First-principles data

Within r²SCAN+rVV10, Pt2NiSe6 (space group C2/m) (at 300 K) is found to have an upper cut-off frequency enclosing 50% of the integrated spectral thermal conductivity κ(ω) for 100 nm grains of 67 cm-1 and an upper cut-off frequency enclosing 90% of the integrated spectral thermal conductivity κ(ω) for 100 nm grains of 114 cm-1.